Calculated properties

According to an independent-particle absorption spectrum (r²SCAN+rVV10, shifted to G0W0's gap), rhombohedral TiMgCl6 (R-3, No. 148) has a Δn at 230 nm of 0.015, an index of refraction at 230 nm of 1.41 and a calculated offset of the absorption edge above Eg of 0.10 eV.